Calculated properties

Crystal  Space group  System  Method  Remark  Result
monoclinic Au<sub>6</sub>InSn<sub>2</sub>  C2/m  -  HSE06  doubtful: it includes the strain energy of another functional's geometry  formation energy -0.07 eV per atom
tetragonal In<sub>2</sub>CS  I-42d  -  r2SCAN  -  elastic Debye temperature 326.1 K
tetragonal AlB<sub>4</sub>N<sub>5</sub>  I-4m2  -  LDA  -  computed smallest direct gap 3.600 eV
CaSc2In4  I4/mmm  -  PBEsol  -  bulk modulus 60 GPa
orthorhombic Ti<sub>2</sub>Co<sub>3</sub>NiSi<sub>4</sub>  C222  -  HSE06  -  formation energy -0.50 eV per atom
orthorhombic CsLuCdSe<sub>3</sub>  Cmcm  -  r2SCAN  -  formation energy -1.55 eV per atom
C5Cl3MnO5Sn  P21/c  +2% biaxial strain in the (001) plane  HSEsol  -  computed smallest direct gap 4.632 eV; hole mass (harmonic mean over directions) 6.017 m_e
Rb2K2MgBi2  R-3m  on the lattice of Rb2K2CdBi2  r2SCAN  -  hole mass (harmonic mean over directions) 1.413 m_e
hexagonal Fe<sub>6</sub>CGe<sub>2</sub>  P-62m  -  r2SCAN  without LO-TO splitting  highest zone-center phonon 437 cm⁻¹
tetragonal MnFe<sub>5</sub>Al<sub>6</sub>  P4/mmm  -  PBEsol  -  density of states within about 0.4 eV of the Fermi level 1.080 states/eV per atom; spin polarisation near the Fermi level -58.66 %; largest spin moment on one atom 2.085 μB
SnP4S7  P-3m1  -  HSE06  -  computed band gap 0.00 eV
tetragonal Mg<sub>3</sub>NbIr<sub>4</sub>  I4<sub>1</sub>/amd  -  HSE06  -  computed band gap 0.00 eV
monoclinic Ca<sub>2</sub>La<sub>2</sub>Pd<sub>2</sub>CuAg  Cm  pressurized to 1.5 GPa  HSE12s+SOC  -  computed band gap 0.00 eV
PtZrSnSe6  P-31m  -  r2SCAN+rVV10  -  energy relative to the P312 order -60.30 meV/atom
rhombohedral HfTi<sub>2</sub>Cr<sub>2</sub>N<sub>5</sub>  R3m  (0001) in-plane biaxial strain of +1.6%  r2SCAN  -  lattice constant a 3.091 Å; lattice constant c 36.11 Å; density 7.472 g/cm³; mean distance to the nearest neighbour 2.134 Å; shortest distance from Hf to its first shell of neighbours 2.205 Å; longest distance from Hf to its first shell of neighbours 2.208 Å
monoclinic CaSnI<sub>4</sub>  C2/m  -  rev-vdW-DF2  -  formation energy -1.40 eV per atom
monoclinic In<sub>8</sub>AlGaAs<sub>10</sub>  Cm  ε_[010] = +1%, uniaxial  r2SCAN  -  longest distance from As to its first shell of neighbours 2.657 Å; mean transverse strain -0.270 %
Mn6ZnSiN2  P4/mmm  -  PBEsol+DMFT  -  largest lasting moment of a d shell in the paramagnet 2.403 μB; largest instantaneous moment of a d shell 2.874 μB
monoclinic Sr<sub>2</sub>SOCl<sub>2</sub>  C2  -  HSE06+D3  -  density 3.305 g/cm³; mean distance to the nearest neighbour 2.351 Å; lattice constant a 7.675 Å; lattice constant b 4.863 Å; lattice constant c 7.920 Å; β of the conventional cell 90.54 °
tetragonal MnCu<sub>5</sub>P  P4/mmm  -  PBEsol  -  formation energy 0.10 eV per atom
tetragonal La<sub>3</sub>Ni<sub>2</sub>S<sub>6</sub>  I4/mmm  (001) in-plane biaxial strain of -1.2%  r2SCAN  -  lattice constant a 4.583 Å; lattice constant c 22.62 Å; density 5.078 g/cm³; mean distance to the nearest neighbour 2.547 Å; shortest distance from Ni to its first shell of neighbours 2.321 Å; longest distance from Ni to its first shell of neighbours 2.321 Å
orthorhombic TaCuAl  Imma  -  HSE06  without LO-TO splitting  highest zone-center phonon 502 cm⁻¹
monoclinic C<sub>5</sub>H<sub>5</sub>Br<sub>3</sub>GaN  P2<sub>1</sub>/c  -  HSE06+D3(BJ)  -  bulk modulus 9 GPa
orthorhombic Ca<sub>3</sub>LaNP<sub>2</sub>  Immm  -  PBEsol  -  volume 23.3 Å³ per atom